| Crystal | Case | Method | Remark | Result |
|---|---|---|---|---|
| Ag interstitial in a-HfSiO4 | averaged over the lowest-energy site in each cell | HSE06 on r2SCAN geometries | not checked against measurements; a learned potential made the glass | transition level above valence band (+2/+1) 0.63 eV; transition level above valence band (+1/-1) 4.38 eV |
| Co(iPr-amd)2 adsorbed on Si-terminated CoSi2(111) precovered with 6.1 H per nm² | 1.49 nm² cell, iPr-amd: N,N'-diisopropylacetamidinate | r2SCAN+rVV10//rev-vdW-DF2 | the same calculation in rev-vdW-DF2 missed its lab check on clean surfaces; may be bound too weakly, as this method favours another spin | adsorption energy (negative if bound) -1.97 eV; change in adsorption energy from the clean surface (positive if weaker) 0.75 eV |